Y₂In(0001) surface (space group P6₃/mmc), Y termination above Y₂In₂ by r2SCAN meta-GGA => γ_surf 1.2 J m-2
Rb₃SmP₂S₈(10-1) surface (space group P2₁), Rb termination above S by r²SCAN+rVV10 => γ_surf 0.2 J m-2